* B₄Re₄Y (No. 86): r2SCAN N_B,p(E_F) 0.044 per eV per atom of any kind